Calculated properties

Crystal  Space group  System  Method  Weiss temperature θ from a fit to spin-configuration energies [K]
LiMnIrH6  F-43m, No. 216  transition: Néel  r²SCAN fit to orders  -195